| formula | case | method | result |
|---|---|---|---|
| [VO(C6H5O7)(OH)(H2O)]⁻ anion in water | distorted octahedral, singlet, ligand bound by 1 alcohol O and 2 carboxyl O, protonated at carboxyl O; ligand, in any protonation state: citrate | ωB97M-V/SMD//B3LYP-D4 with no outer waters | intrinsic atomic orbital partial charge on vanadium 1.46 e; intrinsic atomic orbital (IAO) charge of the citrato ligand -1.85 e; net charge of the inner-sphere water molecule in the intrinsic atomic orbital basis 0.19 e; oxo ligand charge (IAO) -0.45 e; net charge of the coordinated OH group in the intrinsic atomic orbital basis -0.35 e; charge of the most positive hydrogen atom in the intrinsic atomic orbital basis 0.445 e |
| [VO(C2H5O7P2)(OH)(H2O)2]2− in water | distorted octahedral, doublet, ligand bound by 2 phosphoryl O, protonated at alcohol O and phosphoryl O; ligand, in any protonation state: 1-hydroxyethane-1,1-diphosphonate | ωB97M-V/SMD//B3LYP-D4 with no outer waters | intrinsic atomic orbital partial charge on vanadium 1.40 e; IAO charge on the 1-hydroxyethane-1,1-diphosphonate ligand -2.34 e; oxo ligand charge (IAO) -0.63 e; net charge of the coordinated OH group in the intrinsic atomic orbital basis -0.58 e; average H2O ligand charge (IAO) 0.08 e; charge of the most positive hydrogen atom in the intrinsic atomic orbital basis 0.435 e |